Simulation summary

## rhombohedral ZnSnBr6 in R-3
GGA-PBEsol results
remark: without LO-TO splitting
top optical phonon: 194 cm-1

## trigonal Pb3Sn3S2Se4 in P-3m1
PET-OMat-S (machine-learned potential) results
remark: without LO-TO splitting
top optical phonon: 215 cm-1

## triclinic C4H4O2 in P-1
r2SCAN+D3(BJ) results
remark: without LO-TO splitting
top optical phonon: 3114 cm-1

## monoclinic C21H12OS2 in P2/c
rVV10 results
remark: without LO-TO splitting
top optical phonon: 3126 cm-1

## Mg3RuPd2Pb3 in P-62m
GGA-PBEsol results
remark: without LO-TO splitting
top optical phonon: 223 cm-1

## monoclinic Au3Cu7 in C2/m
GGA-PBEsol results
remark: without LO-TO splitting
top optical phonon: 220 cm-1

## hexagonal SrCd3Al2 in P6/mmm
HSE06 results
remark: without LO-TO splitting
top optical phonon: 269 cm-1

## rhombohedral PtPd3Ga4 in R3
SevenNet-l3i5 (machine-learned potential) results
remark: without LO-TO splitting
top optical phonon: 218 cm-1